Simulation summary

Crystal & Case & Theory & Remark & Length of the breaking Ru-C bond in the transition state [Å] & Imaginary frequency of the transition state (magnitude, rigid slab) [cm^-1] & Transition-state net Bader charge of the adsorbate [e] & ZPE(TS) − ZPE(reactant state) [eV] \\
\hline
reaction Ru(MeCp)2* → Ru(MeCp)* + (MeCp)* on Ru(0001) precovered with 7.5 NH per nm² & lateral cell area: 1.59 nm² & rev-vdW-DF2 & the layer has a lower arrangement that the search missed; DFT didn't follow the whole path & 2.19 & 70 & -0.38 & -0.21 \\